Compound; Symmetry; System; Method; Mean distance from Se to its 3 nearest neighbours [Å]; Mean distance from S to its 3 nearest neighbours [Å]
MnPtSe2S2; #8; 1/1 superlattice; r2SCAN+rVV10; 2.490; 2.393